Simulation summary

At the r²SCAN level, a Ga atom (bonded to 4 O at 1.82 to 1.84 Å) in amorphous indium gallium zinc oxide with an atomic ratio of In:Ga:Zn = 1:1:2 (pristine, quenched model 5) (remark: such values missed their lab check; a learned potential made the glass) shows a quadrupole coupling C_Q of ⁷¹Ga of -7.3 MHz and a field-gradient asymmetry η of 0.81. According to harmonic transition-state theory on RPBE//rev-vdW-DF2, the reaction Ru(EtCp)2* → Ru(cyclo[C(CHCH3)CHCHCHCH])(EtCp)* + H* on Al-terminated RuAl(100) has a log10 of the reaction probability per collision from the gas (300 °C) of -20.0. At the harmonic transition-state theory on r2SCAN+rVV10//rev-vdW-DF2 level, the reaction Ir(Me-amd)* + O* → Ir* + CH3NC(CH3)(O)NCH3* on Ir(111) (Me-amd: N,N'-dimethylacetamidinate) (remark: the same calculation in rev-vdW-DF2 missed its lab check on barriers; the saddle is only one stage's, and another may be higher; DFT didn't follow the whole path) shows a log10 of the forward rate constant in s⁻¹ (200 °C, per site at unit coverages) of -6.4, a log10 of the forward rate constant in s⁻¹ (300 °C, per site at unit coverages) of -3.4, a log10 of the forward rate constant in s⁻¹ (400 °C, per site at unit coverages) of -1.4 and a log10 of the backward rate constant in s⁻¹ (300 °C, per site at unit coverages) of 8.9. According to PBEsol on rescaled r2SCAN geometries, a freestanding 0.77-nm-thick (100)-oriented thin film of nickel monosilicide in Pnma, #62 (12 atomic layers, Si termination top and bottom, bulk-truncated d$_{12}$(Si–Ni) = 0.87 Å, ordered H adatoms (5.4 nm⁻²) on the top face only, 300 K, I ∥ [001]) (remark: not checked against measurements) has a ballistic conductance per width of 4.93 G₀/nm, a ballistic conductance per cross-sectional area of 0.499 ×10¹⁵ S/m², a ratio to the bulk's ballistic conductance per area of 0.976, a ratio to the bulk's conductivity (at the same constant relaxation time) of 0.341 and a ratio to the clean film's ballistic conductance (along the same crystal direction) of 1.19. At the ωB97M-V//r2SCAN+rVV10 level, MeOH adsorbed on amorphous SiO2 with 4.1 Si-CH3 per nm² (molecular adsorption, coverage 0.69 nm⁻²) (remark: not checked against measurements; one small patch, and a learned potential made the glass) shows an adsorption energy (negative if bound) of -0.44 eV. According to HSE06 on r2SCAN geometries, a Ga atom (bonded to 5 O; 2.16 Å from the defect) at an O vacancy holding one H (charge -1; as H on metal; the missing O was bonded to 3 Ga; nearest metals Ga at 1.7 Å, Ga at 1.9 Å, Ga at 2.2 Å, Ga at 2.7 Å and Ga at 3.2 Å) in glassy Ga$_2$O$_3$ (remark: such values missed their lab check; a learned potential made the glass; metals trap two of the electrons, and in HSE06 such forms are almost never as stable as charge +1) has a quadrupole coupling C_Q of ⁷¹Ga of -18.1 MHz. At the rev-vdW-DF2//r2SCAN+rVV10 level, bis(ethylcyclopentadienyl)ruthenium adsorbed on a full inhibitor layer of 3-hexyne (bound by hexyne → C6H9* + ½ H2; 2.7 per nm²) on clean copper (111) surface (1.48 nm² surface unit cell) (remark: not checked against measurements) shows a molecular adsorption energy (negative if bound) of -0.56 eV. According to r²SCAN, a Zn atom (bonded to 4 O; 3.31 Å from the defect) at an O vacancy (charge 0; the missing O was bonded to 1 In, 1 Ga and 2 Zn; nearest metals Zn at 1.4 Å, Zn at 1.7 Å, In at 2.3 Å, Ga at 2.7 Å and Ga at 3.1 Å) in amorphous InGaZnO$_4$ cooled from the melt at 3 K/ps (remark: such values missed their lab check; a learned potential made the glass; includes a lasting rearrangement of the glass) has a quadrupole coupling C_Q of ⁶⁷Zn of -26.9 MHz and a field-gradient asymmetry η of 0.72. According to HSE06 on r2SCAN geometries, an O atom (bonded to 2 In and 2 Ga; 3.69 Å from the defect) at an O vacancy holding one H (charge +1; as H on metal; the missing O was bonded to 3 In and 1 Ga; nearest metals In at 1.9 Å, In at 2.2 Å, In at 2.6 Å, Ga at 2.7 Å and In at 3.8 Å) in amorphous In-Ga-Zn oxide (In:Ga:Zn = 3:2:1) (remark: such values missed their lab check; a learned potential made the glass) has a quadrupole coupling C_Q of ¹⁷O of 2.43 MHz. According to r2SCAN+rVV10, β-Si$_3$N$_4$(0001) (6.0 OH/nm², 6.0 NH/nm²) after F substitution of 0.7 OH/nm² (surface unit cell of 1.50 nm²) (remark: the starting surface has a lower form) has a number of broken back bonds in the cell of 0.0. At the r²SCAN level, sodium replacing yttrium in C-type yttrium(III) oxide (Wyckoff 8a site, 6-fold coordinated by O, mean neighbour distance 2.28 Å) shows a unpaired electrons (charge +1) of 1, a unpaired electrons (charge 0) of 0.0, a unpaired electrons (charge -1) of 1 and a unpaired electrons (charge -2) of 0.0. At the DFT-LDA level, wurtzite Al$_{0.67}$Sc$_{0.33}$N with 25% Ga on the cation sublattice (no applied stress, one SQS realization with cell contents Al$_{20}$Sc$_{16}$Ga$_{12}$N$_{48}$) shows a lattice constant a of 3.251 Å and a lattice constant c of 5.018 Å. At the optB88-vdW//r2SCAN+rVV10 level, the reaction W(CO)6 → W(CO)5* + CO on OH-terminated amorphous Al$_2$O$_3$ (7.2 OH nm⁻²) (1.11 nm² surface unit cell) (remark: r2SCAN+rVV10 missed its lab check on barriers; includes a surface proton's move; one patch of a glass that a learned potential made; other bonds change too; the slab has a lower form) shows an activation barrier (from the adsorbed state) of 1.25 eV. According to ωB97M-V/SMD//B3LYP-D4, the second intermediate in the aqueous cleavage of the Si-Ge bond of SiH2(OH)-Ge(SiH3)3 (a cluster model of SiGe) by F⁻ (3 further explicit waters, etchant at 1 mol/L, associative path; at this point: with the bond broken and a new group on the center) has an intrinsic atomic orbital charge on the central Si of 1.44 e, an intrinsic atomic orbital charge on the leaving Ge of -0.60 e and a Si-F Wiberg bond order (new bond) of 0.60. At the RPBE//rev-vdW-DF2 level, adsorbed MoO$_2$Cl$_2$ on Mo(110) with preadsorbed B at 23.2 atoms/nm² (1.12 nm² surface supercell) (remark: the same calculation in rev-vdW-DF2 missed its lab check on clean surfaces; it may split as it lands) shows a change in adsorption energy from the clean surface (positive if weaker) of 2.41 eV. According to r2SCAN on HSE06 geometries, a carbon monovacancy complexed with nitrogen replacing carbon in 4H-carborundum (4H polytype, charge 0, spin 1/2, on the hexagonal site of C and the quasi-cubic site of C, about Cs symmetry, nucleus: Si with 3 C at 1.88 to 1.92 Å and 1 Si at 2.63 Å, with the most spin, mean of 2 alike) (remark: the isotropic part lacks core polarization) has an isotropic ²⁹Si hyperfine coupling a of -235 MHz and an axial ²⁹Si hyperfine coupling b (A∥ = a + 2b) of -29.4 MHz. According to r²SCAN, interstitial H in diamond cubic Si in Fd-3m (net spin 0 μB at charge +1 and 1 μB at charge 0) (remark: one charge is never the lowest (negative U)) has a mass-weighted displacement ΔQ between the charge states (+1/0) of 0.49 amu^½ Å and a largest displacement of an atom between the charge states (+1/0) of 0.04 Å. According to r2SCAN+rVV10, NO on an initially clean (100) surface of TiN (molecular adsorption, coverage 0.86 nm⁻²) has a net Bader charge on the adsorbate of -1.13 e, a work function change on adsorption of 0.82 eV and a magnitude of the adsorbate's Hirshfeld spin moment of 0.00 μB. At the ωB97M-V//ωB97X-D3(BJ) level, the gas-phase dissociative ionization e⁻ + SnMe3(OPh) → SnMe3 + OPh⁺ + 2 e⁻ (remark: not checked against measurements) shows a thermochemical threshold energy at 0 K of 11.51 eV. At the ωB97M-V//ωB97X-D3(BJ) level, the gas-phase ion-pair formation e⁻ + c-C4HF7 → c-C4F7⁺ + H⁻ + e⁻ (parent molecule: heptafluorocyclobutane) (remark: not checked against measurements) shows a thermochemical threshold energy at 0 K of 13.50 eV. According to r2SCAN on r2SCAN+rVV10 geometries, a C atom (bonded to 2 H, and to 2 Ni and Al of the surface) of intact adsorbed CH2 on NiAl(110) (clean surface) (adsorbed at a surface density of 1.08 × 10¹⁴ per cm²) has a Bader charge of C (ground state) of -0.82 e, a Bader charge of C (with the core hole, counting its charge) of -1.39 e and an adsorbate's gain of Bader electrons with the core hole (which overstates the charge transfer) of 0.85. According to r2SCAN+rVV10, an isolated slab of 6 cation layers cleaved from bulk brookite TiO$_2$ parallel to (001) (orientation given for a 9.2 × 5.4 × 5.1 Å bulk cell, each surface carrying 5 adsorbed H$_2$O per 50 Å²) (remark: not checked against measurements; some molecules are loosely bound and turn easily; sensitive to the arrangement of H) has a mean bond length of OH bound to 2 cations (at the face with the higher vacuum level) of 2.06 Å, a mean Bader charge of OH bound to 2 cations (at the face with the higher vacuum level) of -0.63 e, a mean Bader charge of H2O bound to no cations (at the face with the higher vacuum level) of 0.00 e, a mean bond length of H2O bound to 1 cation (at the face with the higher vacuum level) of 2.23 Å and a mean Bader charge of H2O bound to 1 cation (at the face with the higher vacuum level) of 0.03 e. According to HSE06-D3(BJ)//r2SCAN+rVV10, the ligand transfer F* + Al(C2H5)3 → C2H5* + AlF(C2H5)2, which hands C2H5 to a top Hf atom (originally bonded to 5 F and 3 O) on fluorinated m-HfO$_2$($\bar{1}$11), F areal density 18.3 × 10¹⁴ cm⁻² (surface unit cell of 1.31 nm²) (remark: r2SCAN+rVV10 missed its lab check on barriers; a higher saddle may lie on the way; the starting site has a lower form; the surface is metastable, as it has a lower form) has an activation barrier (from the adsorbed state) of 0.48 eV, a transition-state energy (relative to the separated reactants) of -0.60 eV, a reverse barrier (from the adsorbed products) of 1.20 eV and an overall barrier (largest rise from any state to a later one, desorption included) of 1.87 eV. According to r²SCAN, layered hexagonal (held flat) AlN with In on 25% of the cation sites, with the dopants filling adjacent basal planes in turn (stress-free, Al36In12N48 cell) (remark: not checked against measurements) has a lattice constant a of 3.442 Å and a lattice constant c of 4.396 Å.